DFT results

Formula & Space group & System & Functional & Remark & Result \\
\hline
gas-phase dissociative electron attachment e⁻ + MoMeCl3 → MoCl3 + CH3⁻ & - & - & ωB97M-V//ωB97X-D3(BJ) & not checked against measurements & thermochemical reaction threshold ΔE(0 K) 2.17 eV \\
pristine TiN(100) & - & reaction BuCHCH2 → C6H11* + H* (by C-H scission, with the H going to the surface's N; BuCHCH2 = 1-hexene), 1.16 nm² cell & r²SCAN+rVV10 & - & Bader charge on the reacting Ti atom in the transition state 1.84 e; Bader charge on the reacting N atom in the transition state -1.73 e; Bader charge on the reacting C atom in the transition state -0.25 e; Bader charge on the reacting H atom in the transition state 0.32 e \\
adsorbed BH$_{2}$ on Ru(10-15) & - & - & rev-vdW-DF2 & - & net Bader charge of the adsorbate -0.30 e; work function change upon adsorption at one adsorbate per 1.35 nm² 0.01 eV; highest harmonic wavenumber of the adsorbate 1696 cm⁻¹ \\
reaction Ir(acac)2* + O* → Ir(acac)* + CH3C(O)2CHC(CH3)O* on Ir(111) & - & acac: acetylacetonate & rev-vdW-DF2 & this method puts whole depositions too far uphill & reaction energy for separately adsorbed reactants and products -0.01 eV \\
gas-phase reaction As(OSiMe3)3 → As(OSiMe3)2 + OSiMe3 & - & - & ωB97M(2)//PBE0-D3(BJ) & not checked against measurements & bond dissociation enthalpy, ΔH_298 406.7 kJ mol⁻¹ \\
the reaction Si2Cl6* → SiCl2SiCl3* + Cl* on Si-terminated tetragonal MoSi2(112) & - & - & r²SCAN+rVV10//rev-vdW-DF2 & the same calculation in rev-vdW-DF2 missed its lab check; the saddle is mainly another motion than the bond's breaking & activation energy from the adsorbed reactant 0.45 eV; E$_{TS}$ − E(gas-phase reactant) -0.15 eV \\
PdAsS & P2$_{1}$3 & r2SCAN structure & r²SCAN + SOC + Boltzmann transport with a constant mean free path & not checked against measurements & Δρ$_{⊥}$/ρ$_{0}$ (orbital, averaged over three axes, Bλ = 100 T·nm) 2.3 %; Δρ$_{⊥}$/ρ$_{0}$ (orbital, averaged over three axes, Bλ = 1000 T·nm) 63 %; orbital Δρ$_{∥}$/ρ$_{0}$ averaged over three axes at Bℓ = 100 T·nm 0.70 %; orbital Δρ$_{∥}$/ρ$_{0}$ averaged over three axes at Bℓ = 1000 T·nm 12 % \\
wurtzite GaN with Lu on 8.33% of the cation sites & - & (0001) film at +2% biaxial strain, one quasi-random Ga44Lu4N48 cell, uniform polarization reversal through the layered hexagonal structure & r²SCAN & the same calculation in r2SCAN+rVV10 missed its lab check; real films switch at far lower fields & intrinsic E$_{c}$ from the steepest slope of the path (forward) 34.2 MV/cm; E$_{c}$,int from the path's maximum slope, backward direction 34.4 MV/cm \\
β-silicon nitride & - & nearest-neighbor B$_{\mathrm{Si}}$–Hf$_{\mathrm{Si}}$ pair, charge 0, C1 but nearly Cs symmetry, atom: the defect's B, with 4 N as neighbours & r²SCAN & - & ω$_{E}$ (stiffest axis, all other atoms clamped) 765 cm⁻¹; Einstein-oscillator wavenumber ν̃_E for one atom vibrating along its second-stiffest axis in an otherwise rigid lattice 726 cm⁻¹; ν̃_E (softest axis, all other atoms fixed) 570 cm⁻¹ \\
SiC (silicon carbide) & P6$_{3}$mc & 4H polytype, in shear on (0001) along [2-1-10], other stresses relaxed & RPBE & - & τ$_{true}$ at shear strain γ = 1.4% 2.18 GPa; τ$_{true}$ at shear strain γ = 3.5% 5.43 GPa; τ$_{true}$ at shear strain γ = 7% 10.7 GPa; τ$_{true}$ at shear strain γ = 10.5% 15.5 GPa; τ$_{true}$ at shear strain γ = 14% 19.9 GPa; τ$_{true}$ at shear strain γ = 17.5% 23.7 GPa \\
excess Na atom dissolved in P-doped SiO2 glass with P:Si of 1:8 & - & Fermi level at mid-gap & r²SCAN & not checked against measurements; the glass is a bond-switching model & minimum-energy charge state q 1 e \\
t-zirconium dioxide & - & C$_{\mathrm{i}}$ defect & r²SCAN with HSE06 band edges & a lower state may be missing; the host's gap may be too narrow & (+4/+2) CTL above the VBM 3.54 eV; (+4/+2) CTL below the CBM 2.17 eV; (+2/0) CTL above the VBM 3.81 eV; (+2/0) CTL below the CBM 1.90 eV \\
silyl-transfer reaction MoO$_{2}$Cl$_{2}$ + SiH$_{2}$Cl$_{2}$ → MoO$_{2}$(SiHCl$_{2}$)Cl + HCl in the gas phase & - & - & transition-state theory with Eckart tunneling on ωB97M-V//ωB97X-D3(BJ) & not checked against measurements & log10 of the bimolecular rate constant in cm³/(molecule·s) at 100 °C (high-pressure limit) -38.6; log10 of the bimolecular rate constant in cm³/(molecule·s) at 200 °C (high-pressure limit) -33.5; log10 of the bimolecular rate constant in cm³/(molecule·s) at 300 °C (high-pressure limit) -30.1; log10 of the bimolecular rate constant in cm³/(molecule·s) at 400 °C (high-pressure limit) -27.8 \\
low-density a-InGaZnO$_{4}$ (ρ = 4.75 g/cm³) & - & O atom (bonded to 2 In and 1 Zn at 1.94 to 2.11 Å), defect-free, quenched sample 6 & HSE06 on r²SCAN geometries & such values missed their lab check; a learned potential made the glass & nuclear quadrupole coupling constant C_Q of ¹⁷O 5.85 MHz \\
amorphous SiO2 with 4.1 OH per nm² & - & reaction O-H* + MoCp2H2 → O-MoH2(C5H5)* + CpH (MoCp2H2 = bis(cyclopentadienyl)dihydridomolybdenum), 1.45 nm² cell & ωB97M-V//r²SCAN+rVV10 & r2SCAN+rVV10 missed its lab check on barriers; one patch of a glass that a learned potential made; the adsorbed and transition states count from slightly different forms of the surface; the reference surface relaxed to a lower form; the slab has a lower form & transition-state energy relative to the adsorbed state 1.56 eV \\
H-terminated Si(111) (one H per surface Si atom) & - & etch step (*Si)3SiBr + HF(g) → (*Si)2SiBrF + *SiH (HF breaking the Si-Si back bond), 1.15 nm² cell & r²SCAN+rVV10 & other bonds change too & dipole change Δμ per cell along the outward surface normal (adsorbed-product state minus starting surface) -0.09 e Å \\
amorphous multicomponent oxide with In, Ga and Zn cations in a mole ratio of 1:2:1 & - & O atom (neighbours Ga at 1.82 Å (which has 3 O), Zn at 1.93 Å (4 O), In at 2.08 Å (5 O); 2.62 Å from the defect) at an O vacancy holding one H (charge +1; as H on metal; the missing O was bonded to 1 In and 2 Ga; nearest metals Ga at 1.8 Å, In at 1.9 Å, Ga at 2.2 Å, Ga at 3.6 Å and Ga at 3.7 Å) & LAK on r²SCAN geometries & such values missed their lab check; a learned potential made the glass; includes a lasting rearrangement of the glass & nuclear quadrupole coupling constant C_Q of ¹⁷O 5.64 MHz; quadrupole asymmetry parameter η 0.79 \\
gas-phase EI fragmentation pathway HfCl$_{4}$ + e⁻ → HfCl$_{3}$ + Cl⁺ + 2e⁻ & - & - & PBE0-D3(BJ)//ωB97X-D3(BJ) & not checked against measurements & thermochemical reaction threshold ΔE(0 K) 18.15 eV \\
the gas-phase dissociation HfF4(SMe2)⁻ (in loosely held pieces) → HfF3(SMe2) + F⁻ & - & - & ωB97M-V//ωB97X-D3(BJ) & not checked against measurements & fragmentation energy at 0 K 4.37 eV \\
amorphous multicomponent oxide with In, Ga and Zn cations in a mole ratio of 2:1:3 & - & O atom (bonded to 3 In and 1 Zn at 2.01 to 2.36 Å), defect-free, quenched sample 1 & r²SCAN with semicore states & such values missed their lab check; a learned potential made the glass & nuclear quadrupole coupling constant C_Q of ¹⁷O 1.99 MHz \\
splitting of the silicon model compound Si(SiH$_{3}$)(OH)$_{2}$-SiH$_{3}$ at the Si-Si bond by HF in water & - & 3 further explicit waters, etchant at 1 mol/L, associative path & ωB97M-V/SMD//B3LYP-D4 & this method missed its lab check & ΔG$_{RC}$ relative to isolated reactants (T = 25 °C) 19.7 kJ mol⁻¹; free energy of TS1 with respect to the isolated reactants at 25 °C (Si–F formation with 2 H transfers) 55.6 kJ mol⁻¹; Gibbs free energy change for forming the intermediate adduct from the separated reactants at 25 °C 37.4 kJ mol⁻¹; relative Gibbs energy of TS2 at 25 °C (Si-Si bond cleavage and 2 H transfers, separated reactants = 0) 70.8 kJ mol⁻¹; Gibbs energy ΔG of the post-reactive complex relative to the reactants at infinite separation (25 °C) -116.5 kJ mol⁻¹ \\
amorphous multicomponent oxide with In, Ga and Zn cations in a mole ratio of 2:1:1 & - & In atom (bonded to 6 O; 3.37 Å from the defect) at an O vacancy holding two H (charge 0; as two H on metals; the missing O was bonded to 2 In and 2 Zn; nearest metals Zn at 2.0 Å, In at 2.1 Å, In at 2.2 Å, Zn at 2.5 Å and Zn at 3.4 Å) & HSE06 on r²SCAN geometries & such values missed their lab check, which had only other elements; a learned potential made the glass & ¹¹⁵In quadrupole coupling C_Q (eQV_zz/h) 204 MHz \\
AlH(CH$_{3}$)Cl adsorbed on the Al-terminated Al$_{3}$Ta(110) surface & - & - & r²SCAN+rVV10//rev-vdW-DF2 & the same calculation in rev-vdW-DF2 missed its lab check & binding energy to the surface (negative if bound) -2.21 eV; ΔE$_{form}$ (ref. Al(s), CH$_{4}$(g), HCl(g), H$_{2}$(g)) -2.16 eV \\
gas-phase dissociation CH2Ph → C7H6 (SMILES [CH]c1ccccc1) + H & - & parent molecule: benzyl radical & CCSD(T)//ωB97X-D3(BJ) & not checked against measurements; a ground state's spin is unsure & bond strength (BDE, 0 K) 4.71 eV \\